L12 Ir3Nb / r2SCAN meta-GGA / lattice constant a: 3.900 Å; vs measured: a = 3.89 Å (L1_2)
polar orthorhombic (Pca21) HfO2 with Gd on 6.25% of the cation sites and compensating vacancies on 1.56% of the O sites, (001) film at +3% biaxial strain, one quasi-random Hf30Gd2O63 cell / DFT (PBEsol) (remark: not checked against measurements) / lattice constant a: 5.404 Å / lattice constant b: 5.187 Å / lattice constant c: 4.992 Å
anatase TiO2 with 2 Sc for Ti and 1 O vacancy in 12 formula units, lowest arrangement found, stress-free, space group P1, the ideal anatase cell's axes a ≤ b / DFT (PBEsol) (remark: not checked against measurements) / lattice constant a: 3.761 Å / lattice constant b: 3.869 Å / lattice constant c: 9.812 Å / volume per formula unit: 35.68 Å³ / largest deviation of a cell angle from 90°: 1.0 degrees
Y-substituted Al0.67Sc0.33N in the layered hexagonal phase, kept flat, with Y at 8.33% cation-site occupancy, clamped to the wurtzite phase's (0001) plane at +2% biaxial strain, one quasi-random Al28Sc16Y4N48 cell / DFT (PBEsol) (remark: not checked against measurements) / lattice constant a: 3.400 Å / lattice constant c: 4.455 Å